When a Ga atom (bonded to 4 O; 3.36 Å from the defect) at an O vacancy (charge +2; the missing O was bonded to 1 In and 3 Zn; nearest metals Zn at 2.1 Å, In at 2.2 Å, Zn at 2.7 Å, Zn at 2.8 Å and Ga at 3.3 Å) in low-density amorphous InGaZnO4 (5.53 g/cm³) is calculated with LAK on r2SCAN geometries (remark: such values missed their lab check; a learned potential made the glass; the sign means little, as η is near 1), the quadrupole coupling C_Q of ⁷¹Ga is -18.9 MHz.
When a Ga atom (bonded to 4 O; 3.14 Å from the defect) at an O vacancy (charge 0; the missing O was bonded to 3 Ga; nearest metals Ga at 1.5 Å, Ga at 1.7 Å, Ga at 2.0 Å, Ga at 2.8 Å and Ga at 3.1 Å) in amorphous Ga2O3 is calculated with HSE06 on r2SCAN geometries (remark: such values missed their lab check; a learned potential made the glass), the quadrupole coupling C_Q of ⁷¹Ga is 22.3 MHz.